Simulation summary

HSE06, as a correction to r²SCAN+rVV10 predicts that InSb3Te6 (20-1) [P21/m] has an ionization potential from the HSE06 hybrid functional of 4.92 eV and a HSE06 electron affinity of the most stable surface of 4.61 eV.

HSE06, as a correction to r²SCAN+U predicts that the (102) surface of CaLaNiTaO6 [P21] (against: GaAs) (remark: about 1.3 eV more on a face of like energy) has an ionization potential from the HSE06 hybrid functional of 5.89 eV and an E_vac − E_C (HSE06) of 0.60 eV.

HSE06, as a correction to r²SCAN+rVV10 predicts that ordered Cs0.5Na0.5LuTe2 (001) [Cmcm] (remark: about 0.7 eV more on a face of like energy) has an ionization potential from the HSE06 hybrid functional of 3.91 eV and a HSE06 electron affinity of the most stable surface of 2.11 eV.

HSE06, as a correction to r²SCAN+rVV10 predicts that ThIBr3 (001) [C2/m] (remark: the crystal distorts in a learned potential) has an ionization potential from the HSE06 hybrid functional of 7.29 eV and an E_vac − E_C (HSE06) of 3.67 eV.

HSE06, as a correction to r²SCAN+rVV10 gives the (0001) surface of H6Si2C2O3 [P321] an ionization potential from the HSE06 hybrid functional of 7.63 eV and a HSE06 electron affinity of the most stable surface of 0.94 eV.

HSE06, as a correction to r²SCAN+rVV10 gives Li3VO4 (010) [Pmn21] an ionization potential from the HSE06 hybrid functional of 7.50 eV.

HSE06, as a correction to r²SCAN gives the (010) surface of Y2MgGeO6 [P21/c] (against: GaAs) an ionization potential from the HSE06 hybrid functional of 7.77 eV and an E_vac − E_C (HSE06) of 1.00 eV.

HSE06, as a correction to r²SCAN gives YHfTaO6 (001) [P21/c] (against: SiC) (remark: about 0.5 eV less on a face of like energy) an ionization potential from the HSE06 hybrid functional of 8.51 eV and an E_vac − E_C (HSE06) of 2.54 eV.

HSE06, as a correction to r²SCAN gives ReSb5O12(SO4)4 (001) [P-1] an ionization potential from the HSE06 hybrid functional of 10.42 eV and an E_vac − E_C (HSE06) of 7.43 eV.

HSE06, as a correction to r²SCAN+rVV10 predicts that delafossite LaCuO2 (01-12) (against: GaAs) has an ionization potential from the HSE06 hybrid functional of 5.25 eV and an E_vac − E_C (HSE06) of 1.36 eV.

HSE06, as a correction to r²SCAN+U+rVV10 predicts that MgMo3F20 (100) [C2/m] has an ionization potential from the HSE06 hybrid functional of 11.75 eV and a HSE06 electron affinity of the most stable surface of 6.36 eV.

HSE06, as a correction to r²SCAN+rVV10 predicts that RbLiBa2Th4CO3F12 (001) [Cmmm] has an ionization potential from the HSE06 hybrid functional of 1.40 eV and an E_vac − E_C (HSE06) of -2.68 eV.

HSE06, as a correction to r²SCAN+rVV10 predicts that RbTlPdI4 (112) [P4/mmm] (against: TiO2) (remark: about 1.2 eV less on a face of like energy) has an ionization potential from the HSE06 hybrid functional of 6.20 eV and an E_vac − E_C (HSE06) of 4.62 eV.

HSE06, as a correction to r²SCAN+rVV10 predicts that the (061) surface of CsLiAl4Sb2Te4 [C2] (remark: a learned potential puts a cut that couldn't be used 0.11 J/m² lower) has an ionization potential from the HSE06 hybrid functional of 5.11 eV and a HSE06 electron affinity of the most stable surface of 3.21 eV.

HSE06, as a correction to r²SCAN gives perovskite YGaO3 (010) [Pnma] (against: GaAs) (remark: about 0.8 eV less on a face of like energy) an ionization potential from the HSE06 hybrid functional of 7.75 eV and an E_vac − E_C (HSE06) of 1.97 eV.

HSE06, as a correction to r²SCAN+rVV10 predicts that ordered GeTe0.25Se0.75 (11-20) [R3m] has an ionization potential from the HSE06 hybrid functional of 4.49 eV and a HSE06 electron affinity of the most stable surface of 4.13 eV.